First-principles data

Within LDA, mawbyite (H$_{2}$PbFe$_{2}$As$_{2}$O$_{10}$) is found to have a N(E) within ~0.4 eV of E$_{F}$ of 0.382 states/eV per atom, a degree of spin polarisation around E$_{F}$ of -74.33 % and a largest on-site spin moment of 2.566 μB.
TiSiC$_{2}$ (No. 156) (on the lattice of TaSiC2) was studied in PBEsol, where its N(E) within ~0.4 eV of E$_{F}$ equals 0.464 states/eV per atom.
GaPtMn$_{2}$ (No. 47) was studied in r2SCAN, where its N(E) within ~0.4 eV of E$_{F}$ equals 0.480 states/eV per atom and its largest on-site spin moment equals 3.677 μB.
W3NbS5Se3 (P3m1) was studied in r2SCAN, where its N(E) within ~0.4 eV of E$_{F}$ equals 0.224 states/eV per atom.